DFT results

GGA-PBEsol gives the band of the bend of OH bonded to Si (mixed with the Si-O stretch of OH bonded to Si; motion of the slab's own bonds; the 3rd highest in wavenumber of 3 such; one mode per cell) at the reacting site after the step O-H* + HfCp(NMe2)3 → O-Hf(C5H5)(NMe2)2* + HNMe2 on (101)-oriented alpha-cristobalite SiO2 with 4.9 Q3 Si-OH surface sites per nm² (1.6 nm² cell) (remark: such values missed their lab check in r2SCAN+rVV10; the product may have lower forms) a band position (harmonic approximation) of 978 cm^-1.